Computed values

1. cubic AlPd (#198), pair made of an Al vacancy and the C interstitial (V_Al–C_i): r²SCAN + defect scattering theory (remark: not checked against measurements) specific residual resistivity (dilute limit) 34.8 μΩ cm per at.%
2. orthorhombic NiAl3 (#62), pair made of a Ni vacancy and the O interstitial (V_Ni–O_i): RPBE + defect scattering theory (remark: not checked against measurements) isotropic average of the dilute-limit defect resistivity per at.% 36.7 μΩ cm per at.%
3. orthorhombic hafnium disilicide (HfSi2) (#63), pair made of a Hf vacancy and the C interstitial (V_Hf–C_i): LAK + defect scattering theory (remark: not checked against measurements) isotropic average of the dilute-limit defect resistivity per at.% 79.4 μΩ cm per at.%
4. cubic AlSc (#221), pair made of an Al vacancy and the O interstitial (V_Al–O_i): r²SCAN + defect scattering theory (remark: not checked against measurements) specific residual resistivity (dilute limit) 19.8 μΩ cm per at.%
5. cubic cobalt disilicide (CoSi2) (#225), one extra Rh atom, on a Co site, having kicked out the Co atom: PBEsol + defect scattering theory (remark: not checked against measurements; less reliable, as a host atom has left its site) specific residual resistivity (dilute limit) 9.76 μΩ cm per at.%
6. cubic LiAl3 (#221), Cl at a vacancy of Al near Al on Li's site: PBEsol + defect scattering theory (remark: not checked against measurements) specific residual resistivity (dilute limit) 13.2 μΩ cm per at.%
7. Pd2Al3 (P-3m1), interstitial N next to a vacancy of Al, vacancy on the 2d Al site, in a hole beside the vacant site: PBEsol + defect scattering theory (remark: not checked against measurements; another form may be the real one; only metastable, as the same atoms are lower as a pair; another form has nearly the same energy) isotropic average of the dilute-limit defect resistivity per at.% 34.9 μΩ cm per at.%
8. orthorhombic titanium disilicide (TiSi2) (#70), pair made of a Si vacancy and the C interstitial (V_Si–C_i), cell axes in order of increasing length a, b, c: r²SCAN + defect scattering theory (remark: not checked against measurements) isotropic average of the dilute-limit defect resistivity per at.% 23.7 μΩ cm per at.%, a-axis residual resistivity per atomic percent in the dilute limit 20.9 μΩ cm per at.%, Δρ0,b/c in the dilute limit 24.3 μΩ cm per at.%, c-axis residual resistivity per atomic percent in the dilute limit 25.8 μΩ cm per at.%
9. Ru2Si (Pnma), interstitial C next to a vacancy of Ru, vacancy on the 4c Ru site whose nearest neighbor is Si at 2.44 Å, in another hole beside the vacant site: PBEsol + defect scattering theory (remark: not checked against measurements; less reliable, as a host atom has left its site) isotropic average of the dilute-limit defect resistivity per at.% 67.1 μΩ cm per at.%
10. tetragonal zirconium trialuminide (Al3Zr) (#139), pair made of an Al vacancy and the N interstitial (V_Al–N_i), 4c-site Al vacancy, ZrAl3-type (D0_23) lattice: PBEsol + defect scattering theory (remark: not checked against measurements) isotropic average of the dilute-limit defect resistivity per at.% 26.2 μΩ cm per at.%
11. tetragonal pentatungsten trisilicide (W5Si3) (#140), Cl at a vacancy of W near W on Si's site, replacing one 8h Si atom: PBEsol + defect scattering theory (remark: not checked against measurements; spin-orbit coupling would change it) isotropic average of the dilute-limit defect resistivity per at.% 82.9 μΩ cm per at.%
12. monoclinic Mo3Al8 (#12), pair made of an Al vacancy and the N interstitial (V_Al–N_i), Al vacancy at the 4i site, nearest neighbor Al at 2.68 Å, β = 101°: r²SCAN + defect scattering theory (remark: not checked against measurements; only the initial slope, as a whole at.% may add far less; may not be converged with the cell's size) isotropic average of the dilute-limit defect resistivity per at.% 4570 μΩ cm per at.%, a-axis residual resistivity per atomic percent in the dilute limit 3400 μΩ cm per at.%, Δρ0,b/c in the dilute limit 6710 μΩ cm per at.%, c-axis residual resistivity per atomic percent in the dilute limit 3680 μΩ cm per at.%
13. tetragonal vanadium trialuminide (Al3V) (#139), pair made of a vanadium vacancy and the O interstitial (Vac_V–O_i), tetragonal D0_22-ordered, space group I4/mmm (No. 139): r²SCAN + defect scattering theory (remark: not checked against measurements; only the initial slope, as a whole at.% may add far less) isotropic average of the dilute-limit defect resistivity per at.% 134 μΩ cm per at.%, a-axis residual resistivity per atomic percent in the dilute limit 151 μΩ cm per at.%, c-axis residual resistivity per atomic percent in the dilute limit 99.5 μΩ cm per at.%
14. tetragonal tantalum trialuminide (Al3Ta) (#139), pair made of an Al vacancy and the C interstitial (V_Al–C_i), vacancy on the 4d Al site of the D0₂₂ structure: RPBE + defect scattering theory (remark: not checked against measurements; only the initial slope, as a whole at.% may add far less; spin-orbit coupling would change it) isotropic average of the dilute-limit defect resistivity per at.% 87.8 μΩ cm per at.%
15. hexagonal Al3Zr4 (#191), pair made of an Al vacancy and the C interstitial (V_Al–C_i), in a hole beside the vacant site: PBEsol + defect scattering theory (remark: not checked against measurements) isotropic average of the dilute-limit defect resistivity per at.% 46.7 μΩ cm per at.%
16. Cu3Al (Pmmn), interstitial C next to a vacancy of Cu, vacancy on the 4e Cu site, with the a axis shorter than b: LAK + defect scattering theory (remark: not checked against measurements) isotropic average of the dilute-limit defect resistivity per at.% 13.0 μΩ cm per at.%
17. orthorhombic ReAl6 (#63), off-center Cl on the Al site, Al(8g) site: PBEsol + defect scattering theory (remark: not checked against measurements; only the initial slope, as a whole at.% may add far less) isotropic average of the dilute-limit defect resistivity per at.% 98.0 μΩ cm per at.%
18. orthorhombic yttrium monosilicide (YSi) (#63), pair made of an Y vacancy and the N interstitial (V_Y–N_i), in a hole beside the vacant site: PBEsol + defect scattering theory (remark: not checked against measurements; probably only metastable against splitting into two defects) isotropic average of the dilute-limit defect resistivity per at.% 78.3 μΩ cm per at.%
19. hexagonal vanadium disilicide (VSi2) (#180), P on Si's site near Si on V's site: r²SCAN + defect scattering theory (remark: not checked against measurements; only the initial slope, as a whole at.% may add far less) isotropic average of the dilute-limit defect resistivity per at.% 66.0 μΩ cm per at.%, a-axis residual resistivity per atomic percent in the dilute limit 81.7 μΩ cm per at.%, c-axis residual resistivity per atomic percent in the dilute limit 34.7 μΩ cm per at.%